wurtzite ZnO (P63mc), Cu on Zn's site, in the growth that favours it most, with chemical potentials relative to the elements of -0.47 eV for Cu and -2.18 eV for Zn by r²SCAN with HSE06 band edges (remark: not checked against measurements) -> formation energy at the VBM for charge state +1 -0.09 eV, formation energy at the VBM for charge state 0 0.86 eV, formation energy at the VBM for charge state -1 3.39 eV, defect formation energy E^f for a mid-gap Fermi level 0.86 eV
aqueous SiH2(OH)-SnH3, before any attack on the bond shown by the dash by B3LYP-D4/C-PCM -> length of the Si–Sn bond to the leaving group 2.585 Å